- orthorhombic Mo₄Co₃ in Cmmm, No. 65, neutral antisite cobalt on the molybdenum sublattice (14-fold site), supercell of 28 atoms, under cobalt-rich conditions: SevenNet-l3i5 (machine-learned potential) ΔE_f 0.23 eV
- InAl3N2P2 in Pm, Sn substituting for In, 1 in 4: HSE06 calculated widest DOS gap near the Fermi level E_F 0.549 eV, calculated gap between the highest occupied and lowest unoccupied levels 0.000 eV
- orthorhombic ordered Mg₀.₅Zn₀.₅Se in Pmn2₁, No. 31, (100) slab, 4.1 Å thick layer: HSE06 ionization energy 6.77 eV
- trigonal Ru₂CoNi₃Al₆ in P3m1, No. 156, neutral nickel vacancy (site 1 of 3), supercell of 36 atoms: r²SCAN+rVV10 density of electronic states g(E) within roughly 0.4 eV on either side of the Fermi level 0.398 states/eV per atom
- tetragonal ScAuAg in I4mm, No. 107, (110) slab, 9.9 Å thick layer: r2SCAN work function φ 4.11 eV
- rhombohedral Pt₆Al₅In₃Si in R3, No. 146: MACE-MPA-0 (machine-learned potential) Hill shear modulus 45.41 GPa, Hill-averaged Young's modulus 122.6 GPa, highest Gamma-point phonon wavenumber of the calculated cell 300.1 cm⁻¹, formation energy referenced to the R-3 phases of Pt₆In₈Si and Pt₆Al₈Si 58.42 meV per atom, Poisson's ratio (Hill) 0.350, longitudinal acoustic velocity (polycrystalline average) 4.295 km/s
- monoclinic HfZr₂Se₃Te₂S in Cm, No. 8: HSE06+D3(BJ) calculated E_gap 0.32 eV
- tetragonal LaPd₂GaGe in P4/nmm, No. 129: PBEsol bulk modulus K 118 GPa
- tetragonal nickel monoaluminide in I4₁/amd, No. 141, substitutional gallium on the aluminum site, site fraction 1/18: r2SCAN density of electronic states g(E) within roughly 0.4 eV on either side of the Fermi level 0.264 states/eV per atom
- Hf4InSn in P4/mcc, Zr substituting for Hf, 1 in 16: MACE-MPA-0 (machine-learned potential) substitution energy -0.22 eV
- ScZnIn2, (001) film, about 7 Å thick ({0001} on the underlying hexagonal axes): PBEsol work function φ 3.98 eV
- orthorhombic MgLaNO in Pca2₁, No. 29, (100) slab, 8.5 Å thick layer: AM05 EA 1.35 eV